Computed values

| formula | case | functional | remark | E_seg^FS (substitutional site in bulk Rh → most stable site on either fracture surface, negative = bound) [eV] |
|---|---|---|---|---|
| Ta at the Σ5 (001) twist boundary in face-centred cubic Rh | one solute atom per 0.72 nm² | r²SCAN | not checked against measurements | -0.42 |